{"formula": "TiPtSi2", "sg": "Pmn2_1", "xc": "PBEsol", "E_f [eV atom⁻¹]": -0.7}
{"formula": "Sn2PbGeSeTe3", "sg": "Pm", "xc": "r²SCAN", "remark": "doubtful: it includes the strain energy of another functional's geometry", "E_f [eV atom⁻¹]": -0.3}
{"formula": "BaCdAsF", "sg": "P4/nmm", "xc": "PET-MAD-S 1.6 (machine-learned potential)", "E_f [eV atom⁻¹]": -2.1}
{"formula": "LaCuAlSi2", "sg": "I-4m2", "xc": "HSE06", "remark": "doubtful: it includes the strain energy of another functional's geometry", "E_f [eV atom⁻¹]": -0.5}
{"formula": "Rb2CaSn", "sg": "Cmcm", "xc": "optB88-vdW", "E_f [eV atom⁻¹]": -0.2}
{"formula": "MgMnIn4Se3S5", "sg": "Cm", "xc": "PBEsol", "E_f [eV atom⁻¹]": -0.6}
{"formula": "Ca2PdAu", "sg": "P2_1/m", "xc": "r²SCAN+SOC", "remark": "doubtful: it includes the strain energy of another functional's geometry", "E_f [eV atom⁻¹]": -0.8}
{"formula": "ScPd2In2", "sg": "P-3m1", "xc": "MS-PBEl", "E_f [eV atom⁻¹]": -0.7}
{"formula": "ScNbSi", "sg": "P4/nmm", "xc": "LDA", "remark": "doubtful: it includes the strain energy of another functional's geometry", "E_f [eV atom⁻¹]": -0.7}
{"formula": "Ti4Cr3N7", "sg": "I4mm", "xc": "r²SCAN", "remark": "not the ground state; doubtful: it includes the strain energy of another functional's geometry", "E_f [eV atom⁻¹]": -1.5}
{"formula": "CoNiAu2Sn8", "sg": "I4/mmm", "xc": "LDA", "E_f [eV atom⁻¹]": -0.1}
{"formula": "BaZnS2", "sg": "P4_2/m", "xc": "r²SCAN", "E_f [eV atom⁻¹]": -1.6}
{"formula": "MgPbSSe", "sg": "P2/m", "xc": "MACE-MPA-0 (machine-learned potential)", "E_f [eV atom⁻¹]": -0.9}
{"formula": "Ca3Sn2PbHg3O6Cl6", "sg": "Cm", "xc": "r²SCAN", "E_f [eV atom⁻¹]": -1.7}
{"formula": "NiAu2Zn3", "sg": "P4/mmm", "xc": "r²SCAN+rVV10", "E_f [eV atom⁻¹]": -0.2}
{"formula": "La2NiAu2", "sg": "C2/m", "xc": "AM05", "remark": "doubtful: it includes the strain energy of another functional's geometry", "E_f [eV atom⁻¹]": -0.5}
{"formula": "Mg3AuZn8", "sg": "R3m", "xc": "AM05", "remark": "doubtful: it includes the strain energy of another functional's geometry", "E_f [eV atom⁻¹]": -0.1}
{"formula": "1T-Ta2CS2", "case": "free-standing 2D crystal, 1-layer slab", "xc": "r²SCAN+rVV10", "E_f [eV atom⁻¹]": -1.1}
{"formula": "Zr2NiCu", "sg": "P21/m", "xc": "PBEsol", "E_f [eV atom⁻¹]": -0.3}
{"formula": "AgAu3C4N4S4", "sg": "P1", "xc": "AM05", "remark": "doubtful: it includes the strain energy of another functional's geometry", "E_f [eV atom⁻¹]": 0.4}
{"formula": "Mn4AlZn3", "sg": "I4/mmm", "xc": "r²SCAN", "E_f [eV atom⁻¹]": -0.1}
{"formula": "PdBiTe", "sg": "P213", "xc": "r²SCAN", "E_f [eV atom⁻¹]": -0.4}
{"formula": "Cu4Hg2Si2S4TeSe3", "sg": "P1", "xc": "PBEsol", "E_f [eV atom⁻¹]": -0.3}
{"formula": "HfMnAu4", "sg": "P4/mmm", "xc": "HSE06", "remark": "doubtful: it includes the strain energy of another functional's geometry", "E_f [eV atom⁻¹]": -0.4}